Computed values

| crystal | space group | case | method | remark | Se 3d XPS chemical shift relative to the defect-free host [eV] |
|---|---|---|---|---|---|
| 2H-WSe2 | P63/mmc | Cl on Se's site next to Re on W's site, 2H polytype, at the measured lattice, charge 0, atom: Se with 1 Re at 2.44 Å and 2 W at 2.52 Å, 2.4 Å from the defect | PBEsol ΔSCF on r²SCAN geometries | such values missed their lab check, which had only other elements | 0.12 |
| ZnSe | - | selenium divacancy, charge +2, atom: Se with 4 Zn at 2.38 to 2.53 Å, 4.0 Å from the defect | HSE06 ΔSCF on r²SCAN geometries | such values missed their lab check, which had only other elements | 0.93 |